{"formula": "AsH3 on clean Ir(111)", "case": "molecular adsorbate, areal density 0.98 nm⁻²", "xc": "vdW-DF2", "remark": "at best metastable, as a reacted form is lower in r2SCAN+rVV10", "shortest bond from adsorbate As to surface Ir [Å]": 2.47}